Calculated properties

According to DFT-r2SCAN, a niobium dopant on a titanium site in Ni1 Ti1 (Pnma, No. 62) (1 out of 16) has a D(E) averaged from about 0.4 eV below to about 0.4 eV above EF of 0.891 states/eV per atom.

At the MACE-MPA-0 (machine-learned potential) level, ordered Rb2KAs0.5P0.5 (C2/m, No. 12) shows a bulk modulus B0 of 15 GPa.

According to DFT-r2SCAN, a lithium dopant on a palladium site (site 2 of 5) in Nb1 Pd14 Sc1 (P4/mmm, No. 123) (1 out of 28) has a substitution energy of -1.10 eV.

At the DFT-r2SCAN level, neutral antisite iodine on the tellurium sublattice in Br4 I2 K2 Te1 (I4/m, No. 87) (36 atoms per supercell) shows an average outward displacement of the defect's nearest neighbors of 0.085 Å and a largest displacement of a host atom of 0.330 Å.

At the MEAM (force field) level, Pt1 V8 (I4/mmm, No. 139) shows a min. optical phonon freq. at Γ (imag. as negative) of 95.99 cm^-1.

At the DFT-HSE06 level, a neutral vacancy on the selenium sublattice (site 2 of 2) in Mg1 Se2 Te4 Zn5 (P3m1, No. 156) (relative to the pure elements, supercell of 36 atoms) (remark: doubtful: it includes the strain energy of another functional's geometry) shows an energy of formation of 3.53 eV.

At the DFT-r2SCAN level, a cadmium dopant on a copper site in chalcopyrite CuAlSe2 (I-42d, No. 122) (1 out of 10) shows a lattice parameter a of 5.652 Å, a length of lattice vector c of 11.13 Å, a mean distance between the dopant and its 4 nearest neighbours of 2.660 Å and a lattice volume change on a per-atom basis of 2.815 %.

At the DFT-PBEsol level, the (100) surface of CaRuAsF (P4/nmm) (12.1 Å film) shows a surface energy γ of 1.37 J m-2.

According to DFT-PBEsol, Co2 Ir1 Ta1 V1 (Cmmm, No. 65) has a volume of 12.8 Å³ per atom.

At the DFT-HSE06 level, ordered LiTa0.5Nb0.5O3 (Pmm2, No. 25) shows a calculated largest energy gap near the Fermi level of 3.371 eV and a calculated energy separation between the highest filled and lowest empty states of 3.371 eV.

According to DFT-r2SCAN, ordered TiIn0.8Al0.2 (P4/mmm, No. 123) has a volume of 18.3 Å³ per atom.

At the DFT (LDA) level, the (010) surface of Ni2CuAl4 (Amm2) (6.9 Å film) shows a work function of 4.26 eV.